Calculated properties

Q: What does CCSD(T)//ωB97X-D3(BJ) give for the gas-phase ion-pair formation e⁻ + SnMe3(SMe) → SnMe3⁺ + SMe⁻ + e⁻ (remark: not checked against measurements)?
A: The 0 K thermochemical threshold energy is 7.69 eV.

Q: What does B2GP-PLYP-D3(BJ)//ωB97X-D3(BJ) give for the gas-phase dissociative ionization e⁻ + HfCl3(hmds) → HfCl3⁺ + hmds + 2 e⁻ (hmds: bis(trimethylsilyl)amido) (remark: not checked against measurements)?
A: The 0 K thermochemical threshold energy is 13.06 eV.